{"compound": "K3Zn2Cl2F5", "space_group": "I4/mmm, No. 139", "method": "DFT (r2SCAN)", "average electron effective mass [mₑ]": 0.50}
{"compound": "Rb3NdBi2Se6", "space_group": "C2/m, No. 12", "method": "r2SCAN+rVV10", "average electron effective mass [mₑ]": 0.61}
{"compound": "BiScCl6", "space_group": "C2, No. 5", "method": "r2SCAN+rVV10", "average electron effective mass [mₑ]": 17.00}
{"compound": "KEuPSe4", "space_group": "Pnma, No. 62", "method": "r2SCAN+rVV10", "average electron effective mass [mₑ]": 0.90}
{"compound": "CaB4O6F2", "space_group": "P-1, No. 2", "method": "DFT (r2SCAN)", "average electron effective mass [mₑ]": 0.66}
{"compound": "C4H10N8NiS2", "space_group": "C2/c, No. 15", "method": "r2SCAN+rVV10", "average electron effective mass [mₑ]": 5.90}
{"compound": "LiSiB6", "space_group": "Cmce", "method": "DFT (r2SCAN)", "average electron effective mass [mₑ]": 0.59}
{"compound": "FeMoO4", "space_group": "P21/c", "method": "r2SCAN+U", "average electron effective mass [mₑ]": 13.00}
{"compound": "Ca5Co2N6", "space_group": "C2/c, No. 15", "method": "DFT (r2SCAN)", "average electron effective mass [mₑ]": 5.20}
{"compound": "Y2WO4(TeO3)2", "space_group": "C2/c, No. 15", "method": "DFT (r2SCAN)", "average electron effective mass [mₑ]": 8.00}
{"compound": "Zn3Fe2Al4O12", "space_group": "C2/m, No. 12", "method": "r2SCAN+U", "average electron effective mass [mₑ]": 23.00}
{"compound": "SbOF3", "space_group": "P-1, No. 2", "method": "r2SCAN+rVV10", "average electron effective mass [mₑ]": 0.71}
{"compound": "KSrMoCl6", "space_group": "P-31c", "method": "r2SCAN+U+rVV10", "average electron effective mass [mₑ]": 21.00}
{"compound": "RbNpN2", "space_group": "C2/m", "method": "DFT (r2SCAN)", "average electron effective mass [mₑ]": 1.70}
{"compound": "C9H8ClN9O6", "space_group": "P-1, No. 2", "method": "r2SCAN+rVV10", "average electron effective mass [mₑ]": 6.50}
{"compound": "C16H13Cl2N3S", "space_group": "C2/c", "method": "r2SCAN+rVV10", "average electron effective mass [mₑ]": 3.90}
{"compound": "Ca11Si4O18S", "space_group": "I4/mmm, No. 139", "method": "DFT (r2SCAN)", "average electron effective mass [mₑ]": 0.48}
{"compound": "LuGaSe2", "space_group": "R-3m, No. 166", "method": "r2SCAN+rVV10", "average electron effective mass [mₑ]": 0.51}
{"compound": "KInBr3", "space_group": "P-3, No. 147", "method": "r2SCAN+rVV10", "average electron effective mass [mₑ]": 0.91}
{"compound": "HgPaCl4", "space_group": "Imma, No. 74", "method": "r2SCAN+rVV10", "average electron effective mass [mₑ]": 6.20}
{"compound": "AuTeO4", "space_group": "C2/m, No. 12", "method": "DFT (r2SCAN)", "average electron effective mass [mₑ]": 1.40}
{"compound": "Ag2ZnF4", "space_group": "Pbam, No. 55", "method": "DFT (r2SCAN)", "average electron effective mass [mₑ]": 0.48}
{"compound": "Na3Y3IrO8", "space_group": "R-3m, No. 166", "method": "DFT (r2SCAN)", "average electron effective mass [mₑ]": 9.70}
{"compound": "Al(C4O4)(OH)·3H2O", "space_group": "P-1, No. 2", "method": "r2SCAN+rVV10", "average electron effective mass [mₑ]": 28.00}